r2SCAN+rVV10 run on tetragonal Zn2SnSe4 (space group #82), 600 K finished: phonon frequency at which cumulative κ_lat reaches 50% of the total = 39 1/cm, phonon frequency at which cumulative κ_lat reaches 90% of the total = 72 1/cm
HSE06+SOC run on monoclinic La3AuO6 (space group #10), CB electrons finished: Seebeck coefficient (1e+18 cm⁻³ doping, 900 K) = -691 μV K⁻¹, Seebeck coefficient (1e+19 cm⁻³ doping, 900 K) = -493 μV K⁻¹, Seebeck coefficient (1e+20 cm⁻³ doping, 900 K) = -297 μV K⁻¹, Seebeck coefficient (1e+21 cm⁻³ doping, 900 K) = -116 μV K⁻¹
PBEsol+SOC run on tetragonal Hf2Au (space group #139) finished: ħω_max = 21 meV
HSE06+SOC run on monoclinic YAg2SbS4 (space group #10), CB electrons finished: Seebeck coefficient (1e+18 cm⁻³ doping, 300 K) = -391 μV K⁻¹, Seebeck coefficient (1e+19 cm⁻³ doping, 300 K) = -209 μV K⁻¹, Seebeck coefficient (1e+20 cm⁻³ doping, 300 K) = -76 μV K⁻¹, Seebeck coefficient (1e+21 cm⁻³ doping, 300 K) = -38 μV K⁻¹
r²SCAN run on tetragonal GdSF (space group #129), 300 K finished: cubic anharmonic force as a percentage of the harmonic force at classical thermal displacements = 14, percentage share of four-phonon interactions in the scattering of heat-conducting phonons = 5, tunnelling contribution as a percentage of thermal conductivity = 4
r2SCAN+SOC run on Ba2Ca2BiAsO (space group I4mm), electrons (remark: The undoped crystal's own electrons and holes change the coefficient by 10 μV/K or more up to 10¹⁹ per cm³ at 600 K and up to 10¹⁹ at 900 K, and the second set's often at heavier doping and lower temperature too. Those values hang on the gap, and on giving electrons and holes the same relaxation time. r2SCAN usually makes a gap too narrow. HSE06 gives these bands a gap of 0.39 eV) finished: Seebeck coefficient (1e+18 cm⁻³ doping, 900 K) = -27 μV K⁻¹, Seebeck coefficient (1e+19 cm⁻³ doping, 900 K) = -148 μV K⁻¹, Seebeck coefficient (1e+20 cm⁻³ doping, 900 K) = -130 μV K⁻¹
r2SCAN+rVV10 run on BaSn2O2(OH)2 (space group P21/m) finished: nearest-neighbour O–H distance = 0.97 Å, nearest-neighbour Sn–O distance = 2.05 Å, nearest-neighbour Ba–O distance = 2.66 Å
r2SCAN+SOC run on CuPN2 (space group I-42d), electrons finished: Seebeck coefficient (1e+18 cm⁻³ doping, 600 K) = -476 μV K⁻¹, Seebeck coefficient (1e+19 cm⁻³ doping, 600 K) = -281 μV K⁻¹, Seebeck coefficient (1e+20 cm⁻³ doping, 600 K) = -119 μV K⁻¹
r2SCAN+SOC run on Ag2SiTe2Se (space group Cmc21), holes (remark: The undoped crystal's own electrons and holes change the coefficient by 10 μV/K or more up to 10¹⁸ per cm³ at 600 K and up to 10¹⁹ at 900 K, and the second set's often at heavier doping and lower temperature too. Those values hang on the gap, and on giving electrons and holes the same relaxation time. r2SCAN usually makes a gap too narrow. HSE06 gives these bands a gap of 1.03 eV) finished: maximum power factor divided by relaxation time at 300 K = 5.6 ×10¹⁰ W/(m K² s), maximum power factor divided by relaxation time at 600 K = 17 ×10¹⁰ W/(m K² s), maximum power factor divided by relaxation time at 900 K = 28 ×10¹⁰ W/(m K² s)
r2SCAN+rVV10 run on monoclinic CaY2Te2Se2 (space group #10), 300 K finished: cubic anharmonic force as a percentage of the harmonic force at classical thermal displacements = 19, percentage share of four-phonon interactions in the scattering of heat-conducting phonons = 7, tunnelling contribution as a percentage of thermal conductivity = 3
r²SCAN run on monoclinic Zr2TiSnO8 (space group #3) (remark: signs depend on the cell's orientation) finished: electronic contribution to the Pockels coefficient r22 = -0.63 pm/V, electronic contribution to the Pockels coefficient r43 = -0.35 pm/V, electronic contribution to the Pockels coefficient r32 = -0.32 pm/V, electronic contribution to the Pockels coefficient r61 = -0.04 pm/V, electronic contribution to the Pockels coefficient r12 = -0.04 pm/V, electronic contribution to the Pockels coefficient r41 = 0.08 pm/V
r2SCAN+SOC run on monoclinic BaMgSiS4 (space group #11), CB electrons finished: Seebeck coefficient (1e+18 cm⁻³ doping, 600 K) = -721 μV K⁻¹, Seebeck coefficient (1e+19 cm⁻³ doping, 600 K) = -523 μV K⁻¹, Seebeck coefficient (1e+20 cm⁻³ doping, 600 K) = -326 μV K⁻¹, Seebeck coefficient (1e+21 cm⁻³ doping, 600 K) = -136 μV K⁻¹
r²SCAN run on cubic CuSe2 finished: plasma frequency = 3.8 eV, RMS Fermi speed = 0.43 ×10⁶ m/s, total DOS at the Fermi level (both spins) = 0.58 per eV per atom, electron-phonon interaction constant λel-ph = 0.61, electron-phonon coupling parameter for transport = 0.67, λtr-weighted median phonon energy = 11 meV; vs experiment: CuSe2 (phase not stated): plasma energy 5.4 eV (approximate, free-carrier part with interband transitions removed, reflectivity Drude-oscillator fit)
r²SCAN run on monoclinic Sr3P3N7 (space group #13) finished: strongest IR peak position = 917 1/cm, intensity of the strongest infrared line = 2913 km/mol, total IR intensity = 14833 km/mol, highest longitudinal-optic (LO) polar mode frequency = 1169 1/cm
r²SCAN run on orthorhombic Ba5Si2N6 (space group #19) (remark: signs depend on the cell's orientation) finished: ionic Pockels coefficient r63 = 0.82 pm/V, ionic Pockels coefficient r41 = 0.81 pm/V, ionic Pockels coefficient r52 = 0.50 pm/V
r2SCAN+SOC run on tetragonal AgCu2PS4 (space group #121), hole transport finished: Seebeck coefficient (1e+18 cm⁻³ doping, 600 K) = 790 μV K⁻¹, Seebeck coefficient (1e+19 cm⁻³ doping, 600 K) = 591 μV K⁻¹, Seebeck coefficient (1e+20 cm⁻³ doping, 600 K) = 394 μV K⁻¹, Seebeck coefficient (1e+21 cm⁻³ doping, 600 K) = 203 μV K⁻¹
HSE06+SOC run on tetragonal Ca2GeB2O7 (space group #113), hole transport (remark: The holes are so heavy that they may hop rather than move in bands, which the calculation assumes) finished: Seebeck coefficient (1e+18 cm⁻³ doping, 600 K) = 868 μV K⁻¹, Seebeck coefficient (1e+19 cm⁻³ doping, 600 K) = 670 μV K⁻¹, Seebeck coefficient (1e+20 cm⁻³ doping, 600 K) = 471 μV K⁻¹, Seebeck coefficient (1e+21 cm⁻³ doping, 600 K) = 274 μV K⁻¹
r2SCAN+U and HSE06 run on triclinic AgFeV2O7 (space group #2) finished: highest longitudinal-optic (LO) polar mode frequency = 1046 1/cm
r2SCAN+U run on V4O7F5 (space group P1), at 300 K finished: phonon frequency at which cumulative κ_lat reaches 50% of the total = 89 1/cm, phonon frequency at which cumulative κ_lat reaches 90% of the total = 220 1/cm
r²SCAN run on Ag2F3 (space group C2/c) finished: mean on-site force constant Φii of Ag = 131 N/m, mean on-site force constant Φii of F = 73 N/m
r2SCAN+rVV10 run on orthorhombic SrCaMgSbP (space group #36), 600 K finished: cubic anharmonic force as a percentage of the harmonic force at classical thermal displacements = 26, percentage share of four-phonon interactions in the scattering of heat-conducting phonons = 8, tunnelling contribution as a percentage of thermal conductivity = 9
r²SCAN run on trigonal Ca2MgO3 (space group #164), 600 K finished: a-axis lattice thermal conductivity of a single 100 nm grain = 4.3 W m-1 K-1, κL ∥ b (within one 100 nm grain) = 4.3 W m-1 K-1, c-axis lattice thermal conductivity of a single 100 nm grain = 4.7 W m-1 K-1
HSE06+SOC run on tetragonal MgHgSi2As4 (space group #82), CB electrons finished: Seebeck coefficient (1e+18 cm⁻³ doping, 900 K) = -476 μV K⁻¹, Seebeck coefficient (1e+19 cm⁻³ doping, 900 K) = -294 μV K⁻¹, Seebeck coefficient (1e+20 cm⁻³ doping, 900 K) = -156 μV K⁻¹
r²SCAN run on clinohedrite (CaZnSiO4·H2O), 300 K finished: phononic part of the thermal conductivity for heat flow along the crystallographic a axis = 4.7 W m-1 K-1, κ_lat (b axis) = 3.6 W m-1 K-1, lattice thermal conductivity along the c axis = 5.0 W m-1 K-1